Calculated properties

* a free-standing (100) film of 6 cation layers cut from cubic (Fm-3m) ZrO2, bare, held to its symmetry: one-shot HSE06 on r2SCAN+rVV10 orbitals and geometries (remark: this method missed its lab check; keeps its phase only while its symmetry is held; the k-mesh can miss a band edge) ionisation energy (from the bulk band edge, mean of both faces) 8.58 eV